Calculated properties

## indium gallium aluminum arsenide (InGaAlAs3) in Cm, no. 8
DFT (PBEsol) results
mean distance from the As site to its 4 nearest neighbours: 2.514 Å